Calculated properties

gamma-germanium(II) telluride in #62 | an independent-particle absorption spectrum (r2SCAN+rVV10, shifted to HSE06's gap) | calculated blueshift of the optical absorption onset from the electronic band gap 0.09 eV | birefringence Δn at 589 nm 0.684 | 589 nm refractive index 4.43 [experimental value: GeTe (R3m): refractive index 6 (polycrystal, 298 K, zero-frequency limit, electronic part only)]